SiSe in Cmcm, No. 63 by B3LYP -> static ε_r 5
antifluorite K2O, (331) surface by r2SCAN+rVV10 -> E_surf 0.4 J m-2
Fe6RhSi in P4/mmm, No. 123 by r2SCAN -> E_p,mid/E_p,max of the three principal plasma energies 0.92, total solar absorptance of a smooth, flat surface 36 %, daylight transmittance at a film thickness of 10 nm 21 %, localized surface plasmon resonance quality factor −ε_1/ε_2 at 633 nm 0.31, reflectance at 633 nm 63 %, absolute reflectance anisotropy between polarizations at 633 nm 2 points
Sb8S3 in R-3m, No. 166 by r2SCAN+D4 -> heat of formation -0.1 eV/atom
CdSb2O6 in P-31m by r2SCAN, averaged at 300 K, over all directions -> avg. m_h* 4.35 mₑ
Ag5ScF8 in C2, No. 5 by HSE06 with independent particles, at long wavelengths -> static birefringence Δn (HSE06, IPA) 0.055, static refractive index (HSE06, independent-particle approximation) 1.67
Cu2HgGeSeS3 in Cm by r2SCAN -> aa component of the lattice thermal conductivity tensor at room temperature (BTE with r2SCAN force constants) 1.79 W/mK, κ_L along b at room temperature (r2SCAN, phonon BTE) 1.62 W/mK, κ_ph ∥ c (300 K, BTE, r2SCAN) 1.25 W/mK, Λ at κ_cum/κ_L = 0.5 (r2SCAN phonon BTE, 300 K) 50.1 nm, isotropic average of the lattice thermal conductivity tensor at room temperature without isotopic disorder (phonon Boltzmann equation, r2SCAN meta-GGA) 1.50 W/mK, four-phonon scattering fraction for heat-carrying modes at room temperature from the Boltzmann transport equation with r2SCAN 25.8 %
Nb3N2 in R-3c, No. 167 by r2SCAN (remark: without scattering by electrons; metallic, and in good metals electrons carry most of the heat; the lattice part leaves out scattering by electrons, so may be too high) -> electronic thermal conductivity LσT at room temperature (Wiedemann–Franz) 16.00 W/mK, aa component of the lattice thermal conductivity tensor at room temperature (BTE with r2SCAN force constants) 57.86 W/mK, κ_L along b at room temperature (r2SCAN, phonon BTE) 57.86 W/mK, κ_ph ∥ c (300 K, BTE, r2SCAN) 57.36 W/mK, isotropic average of the lattice thermal conductivity tensor at room temperature without isotopic disorder (phonon Boltzmann equation, r2SCAN meta-GGA) 57.74 W/mK, largest principal value of the r2SCAN BTE lattice thermal conductivity tensor at room temperature 57.86 W/mK